Compound	Symmetry	Case	Method	Remark	ω<sub>max</sub>(Γ) [cm^-1]
InGa<sub>3</sub>PBi<sub>3</sub>	Pmm2, orthorhombic	using the InGa<sub>3</sub>PSb<sub>3</sub> cell parameters	DFT-PBEsol	without LO-TO splitting	298